Computed values

Within r²SCAN ΔSCF on r²SCAN+rVV10 geometries, an O atom (in O4Ru; bonded to Ru, and to C of the surface) of reacted RuO4 (turned into CH3O4Ru (with CH3 from the slab, on Si)) on α-cristobalite SiO2(101) with OSiMe3 and OH coverages of 2.4 and 2.4 nm⁻² (coverage 0.61 × 10¹⁴ cm⁻²) (remark: its lab check passed, but had no case like this; one of several forms of this termination; other products may be lower; less sure, as electrons probably drifted into a level that the hole pulls down) is found to have a core-level O 1s binding energy (from the vacuum level of the adsorbate-free surface, calibrated to one measured line) of 537.41 eV, a core-level O 1s binding-energy shift (relative to the substrate's own line) of 0.15 eV and a final-state (screening) part of the O 1s shift (relative to the substrate's own line) of -1.34 eV. Within ωB97X-D3(BJ), the gas-phase protolysis RuCp2 + N2H4 → Ru(NH2NH)Cp + CpH is found to have a reaction entropy at 298 K and 1 bar of 50.3 J/(mol K) and a zero-point contribution to the reaction enthalpy of -6.5 kJ/mol.